DFT results

Compound  Case  Functional  Remark  Result
decomposition of adsorbed CHCHO to adsorbed HCO and adsorbed CH on the Rh(111) surface  -  harmonic transition-state theory on RPBE//rev-vdW-DF2  -  decadic logarithm of the forward rate coefficient in s⁻¹ at 200 °C 6.7; decadic logarithm of the forward rate coefficient in s⁻¹ at 300 °C 7.7; decadic logarithm of the forward rate coefficient in s⁻¹ at 400 °C 8.5; 300 °C reverse rate constant per site at unit coverages, log10(k/s⁻¹) 4.9
the reaction CH3NCH2O* → CH3NCHO* + H* on Cu(111)  -  harmonic transition-state theory on rev-vdW-DF2  this method missed its lab check on barriers  decadic logarithm of the forward rate coefficient in s⁻¹ at 200 °C 7.7; decadic logarithm of the forward rate coefficient in s⁻¹ at 300 °C 8.8; decadic logarithm of the forward rate coefficient in s⁻¹ at 400 °C 9.5; 300 °C reverse rate constant per site at unit coverages, log10(k/s⁻¹) 0.3
reaction Ir(EtCp)(chd)* → Ir(cyclo[CH2CHCHCHCHCH])(EtCp)* + H* on Ir(111)  chd: 1,3-cyclohexadiene  harmonic transition-state theory on rev-vdW-DF2  this method missed its lab check on barriers  decadic logarithm of the forward rate coefficient in s⁻¹ at 200 °C 8.6; decadic logarithm of the forward rate coefficient in s⁻¹ at 300 °C 9.6; decadic logarithm of the forward rate coefficient in s⁻¹ at 400 °C 10.2; 300 °C reverse rate constant per site at unit coverages, log10(k/s⁻¹) -13.9; log10 of the reactive sticking coefficient at 300 °C 0.0
the reaction BBB* → B2* + B* on Al-terminated θ-CuAl2(001)  -  harmonic transition-state theory on r²SCAN+rVV10//rev-vdW-DF2  the same calculation in rev-vdW-DF2 missed its lab check on barriers; the saddle has no imaginary mode on a rigid slab  decadic logarithm of the forward rate coefficient in s⁻¹ at 200 °C 4.2; decadic logarithm of the forward rate coefficient in s⁻¹ at 300 °C 5.8; decadic logarithm of the forward rate coefficient in s⁻¹ at 400 °C 6.8; 300 °C reverse rate constant per site at unit coverages, log10(k/s⁻¹) 8.3